Simulation summary

NaSn<sub>2</sub>As<sub>2</sub> (R-3m, #166) was studied in r²SCAN, where its energy of formation equals -0.31 eV/atom.

Within r²SCAN, CoCuAl<sub>2</sub> (Fm-3m, #225) is found to have an energy of formation of -0.34 eV/atom.

Al2SbAs (Pmc21) was studied in r2SCAN+rVV10, where its energy of formation equals -0.39 eV/atom.

Within r2SCAN+U, CaFeGe2O6 (C2/c) is found to have an energy of formation of -2.21 eV/atom.

Within r²SCAN, Cu<sub>5</sub>TeS<sub>2</sub> (Cmc2<sub>1</sub>, #36) is found to have an energy of formation of -0.17 eV/atom.

Within r²SCAN, Ti<sub>2</sub>FeCo<sub>5</sub> (P4/mmm, #123) is found to have an energy of formation of -0.19 eV/atom.

Cu<sub>5</sub>InSi<sub>2</sub>Se<sub>8</sub> (P1, #1) was studied in HSEsol, where its energy of formation equals -0.44 eV/atom.

Ni<sub>3</sub>SeS (R3, #146) was studied in PBEsol, where its energy of formation equals -0.38 eV/atom.